At the DFT-PBE level, ordered In0.4Ga0.6N (C2, no. 5) shows an electron effective mass of 0.06 mₑ.